When BaPbRhGe2 (I4mm) is calculated with DFT-HSE06 (remark: without LO-TO splitting), the highest optical phonon frequency at Γ is 210 cm^-1.